Computed values

BEEF-vdW gives LaSbAs2O8 (I-4) (remark: doubtful: the cell and its end members may not have kept one structure) a ΔE_mix vs. I41/a LaAsO4 and I41/a SbAsO4 of 8.763 meV/atom.